Compound; Case; Theory; Remark; Shortest bond length Si-Ni [Å]; Longest bond length Si-Ni [Å]; Bond length Si-Si [Å]; Bond length Si-F (to the adsorbate) [Å]
clean NiSi(010) (Pnma setting, b the shortest axis); "surface Si atom (bonded to 4 Ni and Si, and to F of the adsorbate; 0.1 Å above the adsorbate-free surface's top heavy atom; one of 2 alike) beside reacted SF4 (split into F2S (on Ni) and 2 × F (on Si)), surface concentration Γ = 0.89 nm⁻²"; r²SCAN+rVV10; "the thin slab distorts; the surface is metastable, as it has a lower form; other products may be lower"; 2.26; 2.43; 2.48; 1.61